Formula	Symmetry	Method	Remark	Result
monoclinic Ga<sub>2</sub>B<sub>2</sub>AsP<sub>3</sub>	Pm	r2SCAN	without LO-TO splitting	highest zone-center phonon frequency 709 cm-1
rhombohedral Sn<sub>2</sub>RbCsO<sub>3</sub>	R-3m	LDA	doubtful	mean electronic relative permittivity 4.925; long-wavelength refractive index (mean over directions) 2.219